Computed values

According to PBEsol on r2SCAN geometries, Ir migration by the vacancy mechanism in TaSi2 (P6222) (on Si's site, paired with a vacancy of Si) (remark: the same calculation in r2SCAN missed its lab check) has an activation energy of diffusion at a fixed vacancy concentration of 0.66 eV.
According to r2SCAN meta-GGA, Ir diffusion by exchange with a vacancy in NiAl (#221) (Ir substituting for Al together with an Al vacancy as the initial state, whose lowest-energy solute-vacancy complex places Ir on an Ni site) (remark: this method missed its lab check; a lower, disordered structure isn't counted; an upper bound) has an activation energy of diffusion at a fixed vacancy concentration of 1.97 eV.
At the RPBE on r2SCAN geometries level, Na diffusion by exchange with a vacancy in RhSi (#62) (Si-site species + V_Si pair, cell setting with b < a < c) (remark: the same calculation in r2SCAN missed its lab check) shows an activation energy of diffusion at a fixed vacancy concentration of 0.61 eV.
At the optB86b-vdW on r2SCAN geometries level, Sc diffusion by exchange with a vacancy in IrAl (#221) (substituting for Ir, as a complex with a vacant Ir site) (remark: the same calculation in r2SCAN missed its lab check; may not be converged with the cell's size; an upper bound) shows an activation energy of diffusion at a fixed vacancy concentration of 4.32 eV.
According to optB86b-vdW on r2SCAN geometries, Bi diffusion by exchange with a vacancy in Ta<sub>2</sub>C (#164) (substituting for Ta, as a complex with a vacant Ta site) (remark: the same calculation in r2SCAN missed its lab check) has an activation energy of diffusion at a fixed vacancy concentration of 2.71 eV.
At the optB86b-vdW on r2SCAN geometries level, Cd diffusion by exchange with a vacancy in TaN (#187) (substituting for Ta, as a complex with a vacant Ta site) (remark: the same calculation in r2SCAN missed its lab check) shows an activation energy of diffusion at a fixed vacancy concentration of 2.84 eV.
According to optB86b-vdW on r2SCAN geometries, Ag diffusion by exchange with a vacancy in NbSi<sub>2</sub> (#180) (substituting for Si, as a complex with a vacant Si site) (remark: the same calculation in r2SCAN missed its lab check) has an activation energy of diffusion at a fixed vacancy concentration of 0.68 eV.
According to r2SCAN meta-GGA, Fe migration by the vacancy mechanism in TiAlN2 (I41/amd) (an ordered alloy, on N's site, paired with a vacancy of N) (remark: this method missed its lab check; a lower path may be missing) has an activation energy of diffusion at a fixed vacancy concentration of 2.31 eV.
According to PBEsol on r2SCAN geometries, Co diffusion by exchange with a vacancy in HfC (#225) (substituting for C, as a complex with a vacant C site) (remark: the same calculation in r2SCAN missed its lab check; a lower path may be missing) has an activation energy of diffusion at a fixed vacancy concentration of 1.99 eV.
According to PBEsol on r2SCAN geometries, Ca diffusion by exchange with a vacancy in RuTi (#221) (Ca substituting for Ru together with an Ru vacancy as the initial state, whose lowest-energy solute-vacancy complex places Ca on an Ti site) (remark: the same calculation in r2SCAN missed its lab check; a structure wasn't relaxed in its final electronic state; may not be converged with the cell's size; an upper bound) has an activation energy of diffusion at a fixed vacancy concentration of 3.82 eV.
According to r2SCAN meta-GGA, Rh diffusion by exchange with a vacancy in V<sub>2</sub>N (#162) (substituting for V, as a complex with a vacant V site) (remark: this method missed its lab check) has an activation energy of diffusion at a fixed vacancy concentration of 2.21 eV.
At the RPBE on r2SCAN geometries level, Ru diffusion by exchange with a vacancy in Ni<sub>2</sub>Si (#62) (Ni-site species + V_Ni pair, cell setting with b < a < c) (remark: the same calculation in r2SCAN missed its lab check) shows an activation energy of diffusion at a fixed vacancy concentration of 1.23 eV.